Computed values

Within ωB97M-V/SMD//B3LYP-D4, the aqueous cleavage of the Si-N bond of SiF3-NHSiH3 (a cluster model of silicon nitride) by OH⁻ (3 further explicit waters, etchant at 1 mol/L, associative path) (remark: this method missed its lab check; ωB97M-V's Si-N barriers are far below those from measured etch rates) is found to have a Gibbs energy barrier at 25 °C (largest rise from the reactants or any minimum reached first) of 64.4 kJ/mol and a log10 of the Eyring rate per bond in s⁻¹ (25 °C, 1 mol/L of etchant) of 1.5.

Within ωB97M-V/SMD//B3LYP-D4, the reaction of HCl with Ge(OH)₃–OGeH₃ (model compound for GeO₂) that cleaves the Ge–O linkage in aqueous solution (reactants plus 3 explicit H2O, preformed etchant complex conc. 1 M, associative mechanism) (remark: this method missed its lab check) is found to have a Gibbs energy barrier at 25 °C (largest rise from the reactants or any minimum reached first) of 25.6 kJ/mol and a log10 of the Eyring rate per bond in s⁻¹ (25 °C, 1 mol/L of preassociated etchant) of 8.3.

the oxidation of the Ge–H bond in the Ge cluster model Ge(GeH₃)₂(OH)-H by peracetic acid in aqueous solution (etchant conc. 1 M, single-step oxidation, 3 added explicit H₂O) was studied in PBE0-D3(BJ)/SMD//B3LYP-D4 (remark: this method missed its lab check; B3LYP-D4 and ωB97M-V disagree, so the saddle may be misplaced; ωB97M-V's barriers for Ge and SiGe are far above those from measured etch rates), where its Gibbs energy barrier at 25 °C (largest rise from the reactants or any minimum reached first) equals 85.2 kJ/mol and its log10 of the Eyring rate per bond in s⁻¹ (25 °C, 1 mol/L of etchant) equals -2.1.

the aqueous cleavage of the B-O bond of [B(OH)3-OSiH3]⁻ (a cluster model of borosilicate glass) by water (3 further explicit waters, in pure water, dissociative path) was studied in r2SCAN-D4/SMD//B3LYP-D4 (remark: this method missed its lab check), where its Gibbs energy barrier at 25 °C (largest rise from the reactants or any minimum reached first) equals 34.8 kJ/mol and its log10 of the Eyring rate per bond in s⁻¹ (25 °C, in pure water) equals 6.7.

Within DLPNO-CCSD(T)/CBS//B3LYP-D4 plus ωB97M-V/SMD solvation, the aqueous Si(OSiH₃)₂F-OSiH₃ + F⁻ reaction (Si–O cleavage, SiO₂ cluster model) (3 extra explicit H2O, [etchant] = 1 M, associative pathway) (remark: this method missed its lab check) is found to have a Gibbs energy barrier at 25 °C (largest rise from the reactants or any minimum reached first) of 100.3 kJ/mol and a log10 of the Eyring rate per bond in s⁻¹ (25 °C, 1 mol/L of etchant) of -4.8.

Within DLPNO-CCSD(T)/CBS//B3LYP-D4 plus ωB97M-V/SMD solvation, the aqueous cleavage of the Si-O bond of Si(OH)3-OCH3 (a cluster model of deposited SiO2) by water (associative route in pure H₂O, 3 explicit waters in addition to the reactants) (remark: this method missed its lab check) is found to have a Gibbs energy barrier at 25 °C (largest rise from the reactants or any minimum reached first) of 96.4 kJ/mol and a log10 of the Eyring rate per bond in s⁻¹ (25 °C, in pure water) of -4.1.

the aqueous cleavage of the Si-O bond of Si(OH)-O at a corner of the cube Si8O12, whose other corners bear H (a cluster model of SiO2) by HF (3 further explicit waters, etchant at 1 mol/L, associative path) was studied in r2SCAN-D4/SMD//B3LYP-D4 (remark: this method missed its lab check), where its Gibbs energy barrier at 25 °C (largest rise from the reactants or any minimum reached first) equals 54.0 kJ/mol and its log10 of the Eyring rate per bond in s⁻¹ (25 °C, 1 mol/L of etchant) equals 3.3.

Si–O bond cleavage by aqueous OH⁻ in the low-k organosilicate cluster model Si(CH₃)(OH)₂-OSiH₃ (3 extra explicit H2O, [etchant] = 1 M, associative pathway) was studied in ωB97M-V/C-PCM//B3LYP-D4 (remark: this method missed its lab check), where its Gibbs energy barrier at 25 °C (largest rise from the reactants or any minimum reached first) equals 57.1 kJ/mol and its log10 of the Eyring rate per bond in s⁻¹ (25 °C, 1 mol/L of etchant) equals 2.8.

Within r2SCAN-D4/SMD//B3LYP-D4, the reaction of the ZrO₂ model cluster Zr(OH)₃-OZr(OH)₃ with HF₂⁻ and NH₄⁺ in water that breaks the Zr–O bond (route starting with metal binding of the new group, in 1 M pre-associated etchant with 3 extra explicit solvent waters) (remark: this method missed its lab check; rough, as its top isn't a saddle; the metal has fewer neighbors than in many solids, so may react far more easily than its film; the metal may hold too few waters; ωB97M-V's barriers on metals are below measured ones; forms with a further bridge, which can be much lower, were left out) is found to have a Gibbs energy barrier at 25 °C (largest rise from the reactants or any minimum reached first) of 47.6 kJ/mol and a log10 of the Eyring rate per bond in s⁻¹ (25 °C, 1 mol/L of preassociated etchant) of 4.4.

Within ωB97M-V/SMD//B3LYP-D4, the aqueous Ge(OH)₃-OGe(OH)₃ + Cl⁻ reaction (Ge–O cleavage, GeO₂ cluster model) (3 extra explicit H2O, [etchant] = 1 M, associative pathway) (remark: this method missed its lab check) is found to have a Gibbs energy barrier at 25 °C (largest rise from the reactants or any minimum reached first) of 71.4 kJ/mol, a log10 of the Eyring rate per bond in s⁻¹ (25 °C, 1 mol/L of etchant) of 0.3 and a log10 of the second-order Eyring rate constant per bond in L mol⁻¹ s⁻¹ (25 °C, dilute limit) of 0.4.

the aqueous cleavage of the Si-C bond of Si(OH)3-CH(SiH3)2 (a cluster model of SiC or SiCO) by water (3 further explicit waters, in pure water, an alternative to the lowest path found, direct path with no adduct) was studied in ωB97M-V/SMD//B3LYP-D4 (remark: this method missed its lab check), where its Gibbs energy barrier at 25 °C (largest rise from the reactants or any minimum reached first) equals 154.4 kJ/mol.

Within ωB97M-V/C-PCM//B3LYP-D4, Si–O bond rupture in the Si(NH₂)₃-OSiH₃ cluster model of silicon oxynitride on reaction with H2O in aqueous medium (competing associative path, not the lowest found, 3 extra explicit waters, pure water) (remark: this method missed its lab check) is found to have a Gibbs energy barrier at 25 °C (largest rise from the reactants or any minimum reached first) of 80.9 kJ/mol.

the Si–Cl cleavage reaction of SiCl₃-Cl with HF₂⁻ in water (1 M etchant, 3 more waters treated explicitly, associative channel, distinct from the lowest-lying path found) was studied in r2SCAN-D4/SMD//B3LYP-D4 (remark: this method missed its lab check), where its Gibbs energy barrier at 25 °C (largest rise from the reactants or any minimum reached first) equals 52.0 kJ/mol.

the breaking of the silicon-silicon bond in SiHF₂-SiH₃ (a molecular model of silicon) by HF under aqueous conditions (3 extra explicit H2O, [etchant] = 1 M, associative pathway) was studied in LC-ωPBE-D3(BJ)/SMD//B3LYP-D4 (remark: this method missed its lab check), where its Gibbs energy barrier at 25 °C (largest rise from the reactants or any minimum reached first) equals 94.0 kJ/mol and its log10 of the Eyring rate per bond in s⁻¹ (25 °C, 1 mol/L of etchant) equals -3.7.

the aqueous cleavage of the Si-O bond of Si(OH)2-O in the ring Si(OH)2O(Si(OH)2O)3 (a cluster model of SiO2) by HF (3 further explicit waters, etchant at 1 mol/L, an alternative to the lowest path found, associative path) was studied in PBE0-D3(BJ)/SMD//B3LYP-D4 (remark: this method missed its lab check), where its Gibbs energy barrier at 25 °C (largest rise from the reactants or any minimum reached first) equals 58.0 kJ/mol.

Within r2SCAN-D4/SMD//B3LYP-D4, aqueous-phase scission of the silicon–oxygen bond in Si(OSiH₃)₂F-OSiH₃ (a molecular model for SiO₂) by the H₂PO₄⁻ ion (3 extra explicit H2O, [etchant] = 1 M, associative pathway) (remark: this method missed its lab check) is found to have a Gibbs energy barrier at 25 °C (largest rise from the reactants or any minimum reached first) of 36.2 kJ/mol and a log10 of the Eyring rate per bond in s⁻¹ (25 °C, 1 mol/L of etchant) of 6.5.

Within r2SCAN-D4/SMD//B3LYP-D4, B-O bond breaking by H2O in the water-solvated B(OH)₂-OB(OH)₂ cluster model of B₂O₃ (associative route in pure H₂O, 3 explicit waters in addition to the reactants) (remark: this method missed its lab check) is found to have a Gibbs energy barrier at 25 °C (largest rise from the reactants or any minimum reached first) of 43.7 kJ/mol and a log10 of the Eyring rate per bond in s⁻¹ (25 °C, in pure water) of 5.1.

the aqueous cleavage of the Si-H bond of Si(SiH3)3-H (a cluster model of silicon) by water (helped by ethylenediamine) (3 further explicit waters, etchant at 1 mol/L, associative path) was studied in ωB97M-V/SMD//B3LYP-D4 (remark: this method missed its lab check), where its Gibbs energy barrier at 25 °C (largest rise from the reactants or any minimum reached first) equals 90.5 kJ/mol, its log10 of the Eyring rate per bond in s⁻¹ (25 °C, 1 mol/L of etchant) equals -3.1 and its log10 of the second-order Eyring rate constant per bond in L mol⁻¹ s⁻¹ (25 °C, dilute limit) equals -3.1.

Within LC-ωPBE-D3(BJ)/SMD//B3LYP-D4, aqueous-phase Si–O bond scission in the SiO₂ cluster model Si(OH)₂F-OSiH₃ by CH3COOH (3 extra explicit H2O, [etchant] = 1 M, associative pathway) (remark: this method missed its lab check) is found to have a Gibbs energy barrier at 25 °C (largest rise from the reactants or any minimum reached first) of 82.7 kJ/mol and a log10 of the Eyring rate per bond in s⁻¹ (25 °C, 1 mol/L of etchant) of -1.7.

Within LC-ωPBE-D3(BJ)/SMD//B3LYP-D4, the aqueous cleavage of the Si-C bond of Si(OH)3-CH2SiH3 (a cluster model of SiC or SiCO) by HF with H3O⁺ (3 further explicit waters, etchant at 1 mol/L, its parts already together, dissociative path) (remark: this method missed its lab check) is found to have a Gibbs energy barrier at 25 °C (largest rise from the reactants or any minimum reached first) of 152.8 kJ/mol and a log10 of the Eyring rate per bond in s⁻¹ (25 °C, 1 mol/L of preassociated etchant) of -14.0.

the aqueous cleavage of the Ge-Ge bond of GeH2(GeH3)-GeH3 (a cluster model of germanium) by HF with HCl (direct mechanism with no adduct intermediate, 3 additional explicit waters, preformed etchant complex at 1 mol/L) was studied in PBE0-D3(BJ)/SMD//B3LYP-D4 (remark: this method missed its lab check; ωB97M-V's barriers for Ge and SiGe are far above those from measured etch rates), where its Gibbs energy barrier at 25 °C (largest rise from the reactants or any minimum reached first) equals 161.2 kJ/mol and its log10 of the Eyring rate per bond in s⁻¹ (25 °C, 1 mol/L of preassociated etchant) equals -15.4.

Within PBE0-D3(BJ)/SMD//B3LYP-D4, the aqueous-phase attack of the HF₂⁻ ion that cleaves the Si–N bond of SiH(OH)₂-NHSiH₃ (a cluster representing silicon nitride) (3 extra explicit H2O, [etchant] = 1 M, associative pathway) (remark: this method missed its lab check; ωB97M-V's Si-N barriers are far below those from measured etch rates) is found to have a Gibbs energy barrier at 25 °C (largest rise from the reactants or any minimum reached first) of 53.2 kJ/mol and a log10 of the Eyring rate per bond in s⁻¹ (25 °C, 1 mol/L of etchant) of 3.5.

Within ωB97M-V/C-PCM//B3LYP-D4, HF/H₃PO₄-induced Si–O scission in SiF₃-OSi(OH)₃ (a cluster mimicking SiO₂) in aqueous medium (reactants plus 3 explicit H2O, preformed etchant complex conc. 1 M, associative mechanism) (remark: this method missed its lab check) is found to have a Gibbs energy barrier at 25 °C (largest rise from the reactants or any minimum reached first) of 49.7 kJ/mol and a log10 of the Eyring rate per bond in s⁻¹ (25 °C, 1 mol/L of preassociated etchant) of 4.1.

Within ωB97M-V/C-PCM//B3LYP-D4, the aqueous cleavage of the Si-O bond of SiF3-OGe(OH)3 (a cluster model of SiGe's oxide) by water (helped by H3PO4) (3 further explicit waters, etchant at 1 mol/L, an alternative to the lowest path found, associative path) (remark: this method missed its lab check) is found to have a Gibbs energy barrier at 25 °C (largest rise from the reactants or any minimum reached first) of 58.1 kJ/mol.